Calculated properties

an O vacancy with added N near the interface of amorphous Al2O3 on amorphous InGaZnO4, 1.6 Å into the amorphous InGaZnO4 from interface 2 by HISS (remark: one site in one model; includes a wider rearrangement of the stack; a lower structure may be missing; an unsure charge correction; not checked against measurements) → binding energy (positive if bound) relative to a free N atom (Fermi level at the VBM of amorphous InGaZnO4) 5.00 eV, binding energy (positive if bound) relative to a free N atom (Fermi level at mid-gap of amorphous InGaZnO4) 1.79 eV